Computed values

Within r²SCAN, Li3CuHgZnSnSiS8 (space group P2) is found to have a net magnetic moment of 0.00 μB/atom. Within the study of doping limits (r2SCAN, against HSE06's band edges), Ge1 Si3 (space group R-3m) is found to have a p-type doping limit above the valence-band top of -1.52 eV and a n-type doping limit below the conduction-band bottom of -1.14 eV. Cd3 Cs2 O1 S3 (space group C2) was studied in r2SCANh, where its calculated band gap equals 2.84 eV. Within r²SCAN, Ir15 Mo5 Os4 (space group P-3m1) is found to have a shear modulus of 213 GPa and a Young's modulus of 538 GPa. the Ir4 Pt4 Ta1 W3(010) surface (space group C2/m) was studied in r²SCAN, where its work function equals 5.10 eV. Pd6B (space group R-3) was studied in r²SCAN, where its formation energy equals -0.18 eV/atom. Within r²SCAN, Bi2 O11 Si4 (space group P2/c) is found to have a volume of 16.0 Å³/atom. Within r²SCAN, H2 Hf1 S1 (space group Pmmn) is found to have a formation energy of -0.90 eV/atom. BaSrCuScO3Te (space group P4/nmm) was studied in HSE06+D3, where its calculated least direct gap equals 2.37 eV, its calculated band gap with spin-orbit coupling equals 2.15 eV, its density equals 6.13 g/cm³ and its energy above competing phases equals -4 meV/atom. the Al9 Ba1 Co2(21-30) surface (space group P6/mmm) (non-spin-polarized) was studied in r²SCAN, where its surface energy equals 1.50 J/m2. the Hf4 In1 S8(0001) surface (space group R-3m) was studied in r²SCAN, where its work function equals 5.21 eV. Within r2SCAN+rVV10, Ga3 Mg1 N1 O16 Sb8 (space group P2) is found to have a volume of 13.9 Å³/atom. As1 Na7 S2 (space group Cmcm) was studied in HSE06+D3, where its calculated least direct gap equals 1.98 eV, its calculated band gap with spin-orbit coupling equals 1.86 eV, its density equals 2.39 g/cm³ and its energy above competing phases equals 20 meV/atom. C1 La1 O4 Rb1 (space group P-6m2) was studied in r²SCAN, where its volume equals 16.3 Å³/atom. Within r²SCAN, As6 O2 Sr11 (space group P-4m2) is found to have a bulk modulus of 44 GPa. Be2 O7 Si1 Y2 (space group P21) was studied in HSE, where its calculated band gap equals 6.22 eV.